Simulation summary

With OFR2, we obtain for Ga₂AlInPSb₃ [Cm, no. 8] a mean atomic volume of 27.6 A^3/atom.

Calculations on Ir₄CaSrGe₄ [Cmmm, no. 65] with PBEsol yield a mean atomic volume of 18.1 A^3/atom.

Calculations on Al₂Rh₃Fe [P4/mmm, no. 123] (+1.5% axial strain in the [100] direction) with optPBE-vdW yield a mean atomic volume of 13.7 A^3/atom.

Calculations on CuYTe₂ [P3̄m1, no. 164] with PBEsol yield a mean atomic volume of 24.6 A^3/atom.

Calculations on Pt₄HfYGe₂ [P6̄m2, no. 187] with PET-OMat-S (machine-learned potential) yield a mean atomic volume of 18.2 A^3/atom.

With r2SCAN, we obtain for Ta₂ScLaO₈ [C2, no. 5] a mean atomic volume of 12.4 A^3/atom.

Calculations on AuVNb₂ [P4/mmm, no. 123] with WC yield a mean atomic volume of 16.5 A^3/atom.

Calculations on Nb₅Mn₂ [R3̄m, no. 166] with PBEsol yield a mean atomic volume of 15.4 A^3/atom.